Simulation summary

HSE06 on r²SCAN+rVV10 geometries predicts that an isolated slab with 6 metal-atom layers built from bulk P42/nmc HfO2 in the (110) orientation (indices referred to a 3.6 × 3.6 × 5.2 Å cell, 1 O adsorbed as peroxide per 26 Å² surface cell on each side) (remark: not checked against measurements; it may have no barrier to the lower form; only metastable) has a surface energy σ (mean of both faces, relative to the crystal and free O2 at 0 K) of 1.9 J/m², a formation energy relative to monoclinic P21/c bulk and gas-phase O2 at 0 K of 665.7 meV per cation and an abs. face-to-face vacuum-level offset of 0.00 eV.
HSE06 on r²SCAN+rVV10 geometries predicts that an isolated slab with 6 metal-atom layers built from bulk P42/nmc ZrO2 in the (110) orientation (Miller indices referred to a 3.6 × 3.6 × 5.2 Å cell, 4 H2O adsorbed per 26 Å² surface cell on each side) (remark: the same calculation in r2SCAN+rVV10 missed its lab check) has a surface energy σ (mean of both faces, relative to the crystal and free H2O at 0 K) of -0.8 J/m² and an integral adsorption energy per H2O, starting from the uncovered film (negative for exothermic uptake) of -1.054 eV.
r²SCAN on r²SCAN+rVV10 geometries predicts that an isolated slab with 8 metal-atom layers built from bulk ferroelectric Pca21 Hf0.5Zr0.5O2 in the (110) orientation (P along c, Hf and Zr ordered on alternate planes, F substituted for 1 O per 37 Å² on each face, 2 F per O removed) (remark: not checked against measurements) has a surface energy σ (mean of both faces, relative to the crystal and free HF and H2O at 0 K) of 0.3 J/m², a formation energy relative to bulk monoclinic P21/c and gas-phase HF and H2O at 0 K of 151.8 meV per cation, a parent-crystal ΔE vs. bulk monoclinic (P21/c) of 55.3 meV per cation, a ΔE_rxn per O exchanged for 2 F (clean-slab reference, HF consumed, H2O formed, negative if favored) of -3.186 eV and an abs. face-to-face vacuum-level offset of 0.00 eV.